Simulation summary

otherwise unpassivated InN(11-20) surface, reaction CH3* + H* → CH4(g) (recombinative desorption) at two bonded surface atoms (In-CH3 and N-H), A = 1.40 nm² per surface cell
functional: HSE06-D3(BJ)//r²SCAN+rVV10
remark: r2SCAN+rVV10 missed its lab check on barriers; a higher saddle may lie on the way; the saddle covers only a later part of the step; the surface rearranged as it relaxed
E_act: 1.77 eV

Si dangling bond (backed by three Si) with added NH2 near the interface of SiO2 on Si0.75Ge0.25(001) strained to Si, in the Si₀.₇₅Ge₀.₂₅, 0.8 Å away from interface 2
functional: r2SCAN
remark: one site in one model; the site was built around H, so may be tight; a lower structure may be missing; its depth differs with its charge; not checked against measurements
BE relative to a free NH₂ radical (positive = bound), charge state 0 initial and final: 3.48 eV
binding energy relative to the gas-phase NH₂ radical (positive when bound), Fermi energy at the VBM of Si₀.₇₅Ge₀.₂₅: 3.48 eV
ΔEb (positive if bound) vs. free •NH₂, EF = (E_VBM + E_CBM)/2 of Si₀.₇₅Ge₀.₂₅: 3.48 eV
Eb (positive = bound) vs. free NH₂ radical, EF = E_CBM of Si₀.₇₅Ge₀.₂₅: 3.35 eV

dissociation of adsorbed SiH₂N(CH₃)₂ into adsorbed SiHN(CH₃)₂ and H on the Co/Si-terminated CoSi₂(110) surface
functional: rev-vdW-DF2
remark: not checked against measurements
surface reaction energy ΔE, each adsorbate in its own cell: 0.04 eV

the reaction SiH3Cl* → SiH3* + Cl* on Co/Si-terminated CoSi(100) precovered with 3.2 Me-amd per nm², 1.56 nm² cell, Me-amd: N,N'-dimethylacetamidinate
functional: harmonic transition-state theory on rev-vdW-DF2
remark: this method missed its lab check on clean surfaces' barriers; the surface itself rearranges; the layer rearranges into a higher form than its reference, and a lower one may exist; it may split as it lands; the layer has a lower arrangement that the search missed
log10 kf(200 °C) in s⁻¹: 6.9
log10 kf(300 °C) in s⁻¹: 7.9
log10 kf(400 °C) in s⁻¹: 8.7

amorphous SiO₂ surface with an OH density of 4.1 nm⁻², reaction O-H* + O-Ni(C5H5)* → (O)2Ni* + CpH (later ligand exchange; following O-H* + NiCp2 → O-Ni(C5H5)* + CpH; the grafted Ni is bonded to one O and one OH of the surface), A = 1.45 nm² per surface cell
functional: transition-state theory on HSE06-D3(BJ)//r²SCAN+rVV10
remark: r2SCAN+rVV10 missed its lab check on barriers; a higher saddle may lie on the way; a lower path may exist; one patch of a glass that a learned potential made; the products lie above the transition state
base-10 logarithm of the barrier-crossing rate constant in s⁻¹ at 100 °C: -2.4
base-10 logarithm of the barrier-crossing rate constant in s⁻¹ at 200 °C: 0.8
base-10 logarithm of the barrier-crossing rate constant in s⁻¹ at 300 °C: 2.9
base-10 logarithm of the barrier-crossing rate constant in s⁻¹ at 400 °C: 4.4

Os2Al3 in I4/mmm, free-standing 0.67 nm thick (101) film, 11 atomic layers, both faces Al-terminated and cut 0.59 Å above the next Al layer, 300 K, current along [1-1-1]
functional: PBEsol + non-self-consistent spin-orbit coupling on rescaled r²SCAN geometries
remark: not checked against measurements
ballistic conductance per unit width: 3.24 G₀/nm
specific ballistic conductance Gb/A: 0.376 ×10¹⁵ S/m²
ballistic G/A as a fraction of the bulk value: 1.30
conductivity relative to bulk at the same constant relaxation time: 1.10

Pt in Fm-3m, in tension along [100], other stresses relaxed
functional: r2SCAN
remark: a lower, probably false magnetic state was set aside; sensitive to the electronic smearing; past the first instability in r2SCAN
true stress in tension at 7.5% strain: 10.2 GPa
true stress in tension at 10% strain: 13.6 GPa
true stress in tension at 12.5% strain: 17.3 GPa
true stress in tension at 15% strain: 20.9 GPa
true stress in tension at 17.5% strain: 23.9 GPa
true stress in tension at 20% strain: 26.0 GPa

surface reaction CHCHCHCHCH_ads → CHCHCH_ads + C₂H₂_ads on NiAl(100), Al termination
functional: harmonic transition-state theory on r²SCAN+rVV10//rev-vdW-DF2
remark: the same calculation in rev-vdW-DF2 missed its lab check on barriers
log10 kf(200 °C) in s⁻¹: 5.8
log10 kf(300 °C) in s⁻¹: 7.1
log10 kf(400 °C) in s⁻¹: 8.1
common logarithm of the rate constant of the back reaction in s⁻¹ per site, at 300 °C and unit coverages: -0.7